r2SCAN+U shifted to the HSE06 gap predicts that InMoO4 (Cmmm, orthorhombic) has a refractive index at long wavelengths of 2.37, an electronic permittivity of 5.60, a refractive index at 589 nm of 2.61, a birefringence at long wavelengths of 0.390, a birefringence at 589 nm of 0.584 and an onset of direct absorption at 1 per μm of 2.13 eV.

r2SCAN+rVV10 shifted to the HSE06 gap predicts that Co(SH)S (P2_1/m, monoclinic) has a refractive index at long wavelengths of 2.95, an electronic permittivity of 8.73, a refractive index at 589 nm of 3.70, a birefringence at long wavelengths of 0.283, a birefringence at 589 nm of 0.695 and an onset of direct absorption at 1 per μm of 2.11 eV.

r2SCAN shifted to the HSE06 gap gives Cu3CdTi4O12 (Im-3, cubic) a refractive index at long wavelengths of 2.39, an electronic permittivity of 5.70, a refractive index at 589 nm of 2.49, a Abbe number of 17, an onset of direct absorption at 1 per μm of 3.54 eV and a theoretical onset above band gap of 0.32 eV.

r2SCAN+rVV10 shifted to the HSE06 gap predicts that ordered Mg0.5Hg0.5Se (Pmn2_1, orthorhombic) has a refractive index at long wavelengths of 2.54, an electronic permittivity of 6.44, a refractive index at 589 nm of 2.77, a birefringence at long wavelengths of 0.060, a birefringence at 589 nm of 0.067 and an onset of direct absorption at 1 per μm of 1.39 eV.

r2SCAN+rVV10 shifted to the HSE06 gap gives CsPuSnTe3 (P2_1/m, monoclinic) a refractive index at long wavelengths of 2.75, an electronic permittivity of 7.55, a refractive index at 589 nm of 3.34, a birefringence at long wavelengths of 0.513, a birefringence at 589 nm of 1.376 and an onset of direct absorption at 1 per μm of 1.58 eV.

r2SCAN shifted to the HSE06 gap gives Ti2VSe4 (Cm, monoclinic) a refractive index at long wavelengths of 3.98, an electronic permittivity of 15.9, a refractive index at 589 nm of 3.73, a birefringence at long wavelengths of 0.624, a birefringence at 589 nm of 0.658 and an onset of direct absorption at 1 per μm of 1.23 eV.

r2SCAN+rVV10 shifted to the HSE06 gap predicts that tantalum pentafluoride (Pnma, orthorhombic) has a refractive index at long wavelengths of 1.51, an electronic permittivity of 2.28, a refractive index at 589 nm of 1.52, a birefringence at long wavelengths of 0.014, a birefringence at 589 nm of 0.015 and a Abbe number of 67.

r2SCAN+U shifted to the HSE06 gap predicts that Na2CdCoO4 (I-4, tetragonal) has a refractive index at long wavelengths of 2.12, an electronic permittivity of 4.50, a refractive index at 589 nm of 2.34, a birefringence at long wavelengths of 0.367, a birefringence at 589 nm of 0.468 and an onset of direct absorption at 1 per μm of 2.59 eV.